Computed values

Within r²SCAN with spin–orbit coupling, free holes in tetragonal YBiO4 (No. 88) (remark: The undoped crystal's own electrons and holes change the coefficient by 10 μV/K or more up to 10¹⁸ per cm³ at 900 K, and the second set's often at heavier doping and lower temperature too. Those values hang on the gap, and on giving electrons and holes the same relaxation time. r2SCAN usually makes a gap too narrow. HSE06 gives these bands a gap of 2.52 eV) is found to have a S (900 K, doping 1e+18 cm⁻³) of 860 uV/K, a S (900 K, doping 1e+19 cm⁻³) of 698 uV/K, a S (900 K, doping 1e+20 cm⁻³) of 500 uV/K and a S (900 K, doping 1e+21 cm⁻³) of 300 uV/K.
A15 Zr3Au (No. 223) was studied in DFT (r2SCAN), where its Tc (μ* = 0.10) equals 4.6 K and its Tc (μ* = 0.16) equals 2.2 K.
monoclinic SrMn3(P2O7)2 (No. 14) (T/K = 300) was studied in r²SCAN+U, where its frequency below which phonons contribute 50% of κL equals 58 1/cm and its frequency below which phonons contribute 90% of κL equals 160 1/cm.
CdAlSbTe (R3m) was studied in r²SCAN and r²SCAN+rVV10, where its highest polar LO phonon frequency equals 321 1/cm.
Within r²SCAN+rVV10 and r²SCAN, ZrCl4 (P2/c) is found to have a band center of the strongest IR absorption of 286 1/cm, an IIR of the strongest band of 284 km/mol, a total infrared intensity of 1077 km/mol and a highest polar LO phonon frequency of 432 1/cm.
Within HSE06 with spin–orbit coupling, n-type conduction in trigonal lithium hexafluorozirconate (No. 162) (remark: The electrons are so heavy that they may hop rather than move in bands, which the calculation assumes) is found to have a S (600 K, doping 1e+18 cm⁻³) of -883 uV/K, a S (600 K, doping 1e+19 cm⁻³) of -684 uV/K, a S (600 K, doping 1e+20 cm⁻³) of -486 uV/K and a S (600 K, doping 1e+21 cm⁻³) of -289 uV/K.
Within DFT (r2SCAN), ceria (CeO2) (No. 225) is found to have a Fröhlich α for holes of 1.9 and an electron Fröhlich coupling constant of 3.6.
Within r²SCAN+rVV10, vacancy-ordered double perovskite cesium hexabromostannate (No. 225) (T/K = 300) is found to have a frequency below which phonons contribute 50% of κL of 27 1/cm and a frequency below which phonons contribute 90% of κL of 61 1/cm.